1. Fe2CoPt (I-4m2): SevenNet-l3i5 (machine-learned potential) formation energy -0.2 eV/atom
2. Nb$_4$Cr$_4$CN$_3$ (#38), Cl on the N site (site 2 of 2), 1 out of 6: DFT (LDA) N(E) within ~0.4 eV of E$_F$ 0.475 states/eV per atom
3. GaS$_2$ (#2), two-dimensional (2D) nanosheet, 2-layer: rVV10 electron affinity (EA) 4.2 eV
4. NbMo$_7$ (#166), neutral antisite Mo on the Nb sublattice, in the molybdenum-rich limit, using a cell of 32 atoms: DFT-r2SCAN ΔE$_f$ 0.0 eV
5. (0 1 0) Y$_2$IrNi surface (#11), 8.1-Å-thick slab: HISS+SOC (remark: doubtful: it includes the strain energy of another functional's geometry) surface formation energy 1.5 J m⁻²
6. Ag3VF8 (C222), neutral F interstitial, 36-atom cell: DFT (LDA) N(E) within ~0.4 eV of E$_F$ 0.398 states/eV per atom
7. CrMoCN (P3m1): DFT-PBEsol (remark: without LO-TO splitting) ω$_{max}$(Γ) 714 cm⁻¹
8. Ba2LaO6Ru (R-3), Ti substitutional on La, 1/4 substitution: PET-OMat-S (machine-learned potential) (remark: not the ground state) energy of substitution 0.7 eV
9. ZnSiO$_3$ (#72), Be on the Si site, 1 out of 8: DFT-HSE06 (remark: doubtful: the cell isn't fully relaxed) calculated maximum gap around the Fermi energy 3.013 eV, calculated energy gap between occupied and unoccupied states 0.389 eV, net spin magnetic moment per cell 2 μ_B, max. atomic spin moment m$_s$ 0.437 μ_B
10. CaAl$_2$SiO$_6$ (#9): GW (G0W0 from r2SCAN) calculated maximum gap around the Fermi energy 7.521 eV, calculated energy gap between occupied and unoccupied states 7.521 eV
11. Zr$_2$InN MAX phase: DFT-r2SCAN cell parameter a 3.292 Å, cell parameter along the c axis 14.90 Å; vs lab value: a = 3.27, c = 14.83 Å (MAX phase)
12. (11$\bar{2}$0) Mo$_3$Ru$_2$Ni surface (#187), 4.1-Å-thick slab: DFT-r2SCAN ⟨d$_{NN}$⟩ 2.481 Å, slab thickness between the outermost nuclei 2.535 Å, shortest interatomic distance 2.273 Å
13. V$_3$Ni (#223), Nb on the vanadium site, 1 out of 24: DFT-r2SCAN energy of substitution 0.4 eV
14. Sc$_7$GaN$_8$ (#12), neutral missing Sc atom (site 4 of 4), supercell of 32 atoms: vdW-DF (remark: doubtful: the moment doesn't fit the electron count, so bands are partly filled on this k-mesh) net spin magnetic moment per cell 0.610 μ_B, max. atomic spin moment m$_s$ 0.149 μ_B
15. ZrPd5In4 (P4/mmm), (101) surface, 6.5 Å film: DFT-HSE06 calculated energy band gap 0.0 eV
16. (1 1 0) MoPtPdNi surface (#99), 3.8-Å-thick slab: HISS+SOC (remark: doubtful: it includes the strain energy of another functional's geometry) surface formation energy 2.3 J m⁻²
17. MnSnF6 (P-1), Mg substituting for Mn, 1 in 4: DFT-HSE06 cell parameter a 5.569 Å, b 5.568 Å, cell parameter along the c axis 5.677 Å, mean dopant-site bond length (CN = 6) 2.018 Å, relative change in volume per atom -2.447 %
18. Cs$_4$Au$_2$AsP (#38): r2SCAN+D3(BJ) calculated energy band gap 1.0 eV
19. KCuH$_2$ (#122), Mg on the Cu site, 1 out of 8: MS1 energy of substitution 1.2 eV
20. Mg$_3$ZnO$_4$ (#215), neutral missing Zn atom, supercell of 32 atoms: DFT (LDA) net spin magnetic moment per cell 2 μ_B, max. atomic spin moment m$_s$ 0.374 μ_B
21. SrHfIr2Al (I-4m2, #119): optB88-vdW (remark: doubtful: it includes the strain energy of another functional's geometry) formation energy -0.9 eV/atom
22. Sr$_2$Ni$_6$Sn (#12): SG4 V/N 16 Å^3/atom
23. MgSc2In (Pmmm): DFT-PBEsol V/N 22 Å^3/atom
24. Ga$_2$PAs (#26), neutral missing P atom (site 1 of 2), supercell of 32 atoms: N12 (remark: doubtful) net spin magnetic moment per cell 0.151 μ_B, max. atomic spin moment m$_s$ 0.018 μ_B
25. Hg2PoTe (P4/mmm): HISS incompressibility 56 GPa
26. SrTiPt2Al (I-4m2), Hg substituting for Al, 1 in 5: HISS N(E) within ~0.4 eV of E$_F$ 0.624 states/eV per atom
27. Ba2Ag2S2Se (C2/m): DFT-PBEsol hole conductivity effective mass (directional harmonic mean) 0.714 m0, shear modulus (VRH average) 19.85 GPa, Young's modulus (Voigt–Reuss–Hill average) 51.88 GPa, VRH Poisson's ratio 0.306, longitudinal acoustic velocity (polycrystalline average) 3.592 km/s
28. Hf5Te4 (I4/m): DFT-r2SCAN N(E) within ~0.4 eV of E$_F$ 0.551 states/eV per atom
29. CdHg2Zn2Se5 (I-4m2): PET-OMat-S (machine-learned potential) (remark: without LO-TO splitting) ω$_{max}$(Γ) 201 cm⁻¹
30. YPtAu2 (I-4m2), neutral Pt-on-Au antisite (site 1 of 2), 36-atom cell, from the pure elements: DFT-HSE06 (remark: doubtful: it includes the strain energy of another functional's geometry) ΔE$_f$ -0.8 eV
31. Au$_2$Cu$_3$InSn$_6$ (#164), neutral missing Sn atom (site 2 of 3), relative to the pure elements, supercell of 36 atoms: DFT-PBEsol (remark: doubtful) ΔE$_f$ 1.3 eV
32. Re2SSe3 (P-1), Br substituting for Se (site 2 of 3), 1 in 18: r2SCAN+D3(BJ) cell parameter a 6.576 Å, b 6.606 Å, cell parameter along the c axis 6.726 Å, mean dopant-site bond length (CN = 3) 2.680 Å, relative change in volume per atom 0.487 %